At the DFT (r2SCAN) level, Ru on Ta's site in amorphous Cu50Ta50 (mean over sites) (remark: this method missed its lab check; a learned potential made the glass; only 2 sites gave a value; sites were chosen for an easy hop of the host's atom) shows an activation energy of the vacancy hop relative to Ta's own (barrier difference less binding) of 1.00 eV.

At the RPBE on r2SCAN geometries level, Ge on Ta's site in amorphous Ru50Ta50 (mean over sites) (remark: the same calculation in r2SCAN missed its lab check; a learned potential made the glass; only 1 site gave a value; sites were chosen for an easy hop of the host's atom) shows an activation energy of the vacancy hop relative to Ta's own (barrier difference less binding) of -1.23 eV.

At the RPBE on r2SCAN geometries level, Ta-site Li in amorphous Ru₅₀Ta₅₀ (mean across local environments, one per site) (remark: the same calculation in r2SCAN missed its lab check; a learned potential made the glass; only 2 sites gave a value; sites were chosen for an easy hop of the host's atom) shows an activation energy of the vacancy hop relative to Ta's own (barrier difference less binding) of -0.64 eV.

At the RPBE on r2SCAN geometries level, Ta-site Mg in amorphous Ru₅₀Ta₅₀ (mean across local environments, one per site) (remark: the same calculation in r2SCAN missed its lab check; a learned potential made the glass; only 2 sites gave a value; sites were chosen for an easy hop of the host's atom) shows an activation energy of the vacancy hop relative to Ta's own (barrier difference less binding) of -0.66 eV.